Computed values

Crystal  Space group  System  Method  Remark  Result  experiment
rhombohedral ordered W₀.₈₇₅Mo₀.₁₂₅  R3̄m  neutral molybdenum-site vacancy (V_{Mo}), simulation box of 32 atoms  DFT-r2SCAN  doubtful  density of electronic states g(E) within roughly 0.4 eV on either side of the Fermi level 0.419 states/eV per atom  -
trigonal WInO₄  P3̄m1  -  DFT-r2SCAN  -  average volume per atom 18 Å3/atom  -
cubic WN₂  Fd3̄m  molybdenum dopant on a tungsten site (Mo_{W}), 1 out of 8  DFT-HSE06  -  computed largest energy gap near the Fermi level 1.321 eV; computed electronic gap between occupied and empty levels 1.321 eV  -
hexagonal HfCoAl  P6̄2m  -  PET-OMat-S (machine-learned potential)  -  stiffness matrix element C44 100.2 GPa; Poisson's ratio from the Hill-averaged bulk and shear moduli 0.297; speed of sound (longitudinal, polycrystalline) 4.989 km s⁻¹; vt (polycrystal) 2.681 km s⁻¹; Debye temperature (elastic) 358.5 K  -
Cu3AsSe4  Pmm2  -  DFT-HSE06  -  density of electronic states g(E) within roughly 0.4 eV on either side of the Fermi level 0.332 states/eV per atom  -
tetragonal Ta₄Mo₅  I4/mmm  niobium dopant on a tantalum site (Nb_{Ta}), 1 out of 12  DFT-PBEsol  -  density of electronic states g(E) within roughly 0.4 eV on either side of the Fermi level 0.668 states/eV per atom  -
tetragonal ordered Sc₀.₂Al₀.₈N  I4̄m2  neutral scandium-site vacancy (V_{Sc}), relative to the pure elements, supercell of 50 atoms  r²SCAN+D3(BJ)-ATM  doubtful: it includes the strain energy of another functional's geometry  energy of formation 8.9 eV  -
rhombohedral Cd₂HgZn₂Se₅  R3m  -  MACE-MPA-0 (machine-learned potential)  -  GH 15.55 GPa; Young's modulus (Voigt–Reuss–Hill average) 41.81 GPa; stiffness matrix element C11 68.25 GPa; stiffness matrix element C12 32.21 GPa; stiffness matrix element C13 29.46 GPa; stiffness matrix element C33 84.29 GPa  -
ZrGeO4  I41/a  Mn substituting for Ge, 1 in 4  DFT-HSE06  -  length of lattice vector a 4.869 Å; unit-cell edge length c 10.48 Å; mean distance between the dopant and its 4 nearest neighbours 1.814 Å; volume change per atom -0.522 %  -
hexagonal Nb₂CuAl₃  P6₃/mmc  -  mBEEF  -  density of electronic states g(E) within roughly 0.4 eV on either side of the Fermi level 0.324 states/eV per atom  -
CaGeN  P4/nmm  -  DFT-r2SCAN  -  length of lattice vector a 3.643 Å; unit-cell edge length c 7.172 Å  -
Zr2In  P63/mmc  -  PET-OMAD-S (machine-learned potential)  -  stiffness matrix element C44 40.10 GPa; Poisson's ratio from the Hill-averaged bulk and shear moduli 0.305; speed of sound (longitudinal, polycrystalline) 4.599 km s⁻¹; vt (polycrystal) 2.436 km s⁻¹; Debye temperature (elastic) 291.1 K  -
orthorhombic SnS  Amm2  nitrogen dopant on a sulfur site (N_{S}) (4-fold site), 1 out of 12  r²SCAN+rVV10  -  density of electronic states g(E) within roughly 0.4 eV on either side of the Fermi level 0.171 states/eV per atom  -
InHBr  C2/m  (001) surface, 8.9 Å film  DFT-PBEsol  -  surface energy per unit area 0.1 J m⁻²  -
wurtzite CdSe  P6₃mc  titanium dopant on a cadmium site (Ti_{Cd}), with 12.5% titanium  PBEsol+DMFT  -  largest lasting magnetic moment of any d shell in the paramagnetic regime 1.940 μB; max. instantaneous d moment 2.118 μB  -
CsGaSe2  C2/c  Si substituting for Ga, 1 in 8  DFT-r2SCAN  -  energy of substitution 2.0 eV  -
tetragonal Mg₂LaZn₄  I4/mmm  neutral interstitial lanthanum (Laᵢ), simulation box of 28 atoms  DFT-r2SCAN  -  density of electronic states g(E) within roughly 0.4 eV on either side of the Fermi level 0.441 states/eV per atom  -
tetragonal CuAlTe₂  I4̄2d  beryllium dopant on an aluminum site (Be_{Al}), 1 out of 8  SevenNet-0 (machine-learned potential)  -  energy of substitution 0.4 eV  -
(101) tetragonal BaFe₂Si₂ surface  I4/mmm  7.6 Å thick  DFT-r2SCAN  -  electron work function 3.2 eV  -
HfZr5Al6  Imm2  close pair  r²SCAN+SOC  doubtful: it includes the strain energy of another functional's geometry  pair association energy (negative favors association) 0.003 eV  -
(010) triclinic InGa₃PAs₃ surface  P1  6.0 Å thick  r²SCAN+D3(BJ)-ATM  -  ionization potential (IP) 5.3 eV  -
tetragonal Pt₉InSn₂  P4/mmm  neutral tin-site vacancy (V_{Sn}), relative to the pure elements, supercell of 24 atoms  rev-vdW-DF2  doubtful: it includes the strain energy of another functional's geometry  energy of formation 2.2 eV  -
orthorhombic ordered Mg₀.₇₅Zn₀.₂₅O  Imm2  gallium dopant on a zinc site (Ga_{Zn}), 1 out of 4  DFT-r2SCAN  -  energy of substitution 1.1 eV  -
tetragonal MgAg₆Al  P4/mmm  neutral aluminum-site vacancy (V_{Al}), relative to the pure elements, supercell of 32 atoms  r²SCAN+D3(BJ)-ATM  -  energy of formation 1.1 eV  -
trigonal SrLaAg₂Ge₂  P3̄m1  -  DFT-HSE06  -  density of electronic states g(E) within roughly 0.4 eV on either side of the Fermi level 0.479 states/eV per atom  -
rhombohedral BaPb₃  R3̄m  -  PET-OMAD-S (machine-learned potential)  -  formation energy from the elements -0.4 eV/atom  formation enthalpy = -42 kcal/mol (298 K)
cubic Ag₃VSe₄  P4̄3m  neutral interstitial selenium (Seᵢ), simulation box of 32 atoms  DFT-r2SCAN  -  computed largest energy gap near the Fermi level 0.494 eV; computed electronic gap between occupied and empty levels 0.494 eV  -
(110) tetragonal ScTi₄Ir₅ surface  P4/mmm  8.3 Å thick  DFT-HSE06  -  electron work function 4.4 eV  -
(101̄0) hexagonal ZrPdSi surface  P6̄2m  22.8 Å thick  MS1  -  electron work function 3.1 eV  -
monoclinic NbSn₂S₆  C2/m  -  PET-OMAD-S (machine-learned potential)  doubtful: it includes the strain energy of another functional's geometry  formation energy from the elements -0.6 eV/atom  -
(112̄0) hexagonal HNiOCl surface  P6₃mc  5.0 Å thick  DFT-r2SCAN  -  electron affinity χ 5.1 eV  -
orthorhombic Sr₂Ag₄ZnSn₃  C222  barium dopant on a strontium site (Ba_{Sr}), 1 out of 6  DFT-PBEsol  -  density of electronic states g(E) within roughly 0.4 eV on either side of the Fermi level 0.446 states/eV per atom  -